Calculated properties

Crystal, Space group, Theory, Result, measured
Sr2Ca5Zn2As2Se6, P3m1, r²SCAN+rVV10, density 4.30 g/cm3; energy relative to competing phases 141 meV per atom; energy of cohesion 4.15 eV/atom; D(EF) 0.20 per eV per atom, -
Re2B3, P-6m2, r²SCAN, density 13.90 g/cm3; energy relative to competing phases 18 meV per atom; energy of cohesion 7.14 eV/atom; D(EF) 0.25 per eV per atom, -
SiNF, R3m, r²SCAN+rVV10, density 2.99 g/cm3; energy relative to competing phases 117 meV per atom; energy of cohesion 5.61 eV/atom, -
TiTa3S6, Pmma, r²SCAN+rVV10, density 7.32 g/cm3; energy relative to competing phases 24 meV per atom; energy of cohesion 6.25 eV/atom; D(EF) 0.28 per eV per atom, -
TiNiRh2, P63/mmc, r²SCAN, density 9.79 g/cm3; energy relative to competing phases 37 meV per atom; energy of cohesion 5.63 eV/atom; D(EF) 0.81 per eV per atom, -
Ruddlesden–Popper Sr3Sn2O7, Cmc21, r²SCAN, density 5.96 g/cm3; energy relative to competing phases 0 meV per atom; energy of cohesion 5.23 eV/atom, -
BaSrZrTiN4, P4mm, r²SCAN, density 5.30 g/cm3; energy relative to competing phases 34 meV per atom, -
CsLa2Ir2Si8, Cmmm, r²SCAN, density 6.04 g/cm3; energy relative to competing phases 147 meV per atom; energy of cohesion 5.19 eV/atom; D(EF) 0.33 per eV per atom, -
W3C2, P31m, r²SCAN, density 16.36 g/cm3; energy of cohesion 7.80 eV/atom; D(EF) 0.397 per eV per atom, -
In4Se3S, P63mc, r²SCAN+rVV10, density 5.27 g/cm3; energy relative to competing phases 8 meV per atom; energy of cohesion 3.38 eV/atom, -
Th4Te5, I4/m, r²SCAN, density 8.61 g/cm3; energy relative to competing phases 25 meV per atom; energy of cohesion 5.21 eV/atom; D(EF) 0.76 per eV per atom, -
Sn2Ir3O10, Cmmm, r²SCAN, density 9.63 g/cm3; energy relative to competing phases 34 meV per atom; energy of cohesion 5.04 eV/atom; D(EF) 0.29 per eV per atom, -
Mo5InB5, Cmmm, r²SCAN, density 8.46 g/cm3; energy relative to competing phases 20 meV per atom; energy of cohesion 6.05 eV/atom; D(EF) 0.31 per eV per atom, -
NASICON NTP, -, r²SCAN, density 2.93 g/cm3; energy relative to competing phases -35 meV per atom; energy of cohesion 5.82 eV/atom, -
TlO(OH), Pmn21, r²SCAN+rVV10, density 8.84 g/cm3; energy relative to competing phases -7 meV per atom; energy of cohesion 3.54 eV/atom, -
BaPbO2, C2/c, r²SCAN, density 7.81 g/cm3; energy relative to competing phases 59 meV per atom; energy of cohesion 4.67 eV/atom, -
Li6Pt2Cu, R-3m, r²SCAN, density 6.88 g/cm3; energy relative to competing phases -1 meV per atom; energy of cohesion 3.14 eV/atom; D(EF) 0.26 per eV per atom, -
CsLuO2, P63/mmc, r²SCAN, density 8.00 g/cm3; energy relative to competing phases 5 meV per atom; energy of cohesion 5.54 eV/atom, CsLuO2 (phase not stated): density = 7.8 g/cm³
Ba3SrSn4O12, Pmmm, r²SCANh, density 7.02 g/cm3; energy relative to competing phases 9 meV per atom, -
Cu3SbTe4, I-42m, r²SCAN, density 6.13 g/cm3; energy relative to competing phases 11 meV per atom; energy of cohesion 3.00 eV/atom; D(EF) 0.26 per eV per atom, -
cubic K2Sn2O3, -, r²SCAN, density 4.13 g/cm3; energy relative to competing phases -54 meV per atom; energy of cohesion 3.96 eV/atom, "K2Sn2O3 (rhombohedral, R-3m): density = 3.98 g/cm³"
Al5Ta24Se49, Pm, r²SCAN+D4, density 8.23 g/cm3; energy relative to competing phases 37 meV per atom; D(EF) 0.23 per eV per atom, -
nisbite (nickel diantimonide), -, r²SCAN, density 7.92 g/cm3; energy relative to competing phases -22 meV per atom; energy of cohesion 3.44 eV/atom; D(EF) 0.42 per eV per atom, "density = 8 g/cm³ (nisbite, calculated from X-ray cell)"
LaPaO4, I41/amd, PBEsol, density 8.76 g/cm3; energy relative to competing phases 30 meV per atom, -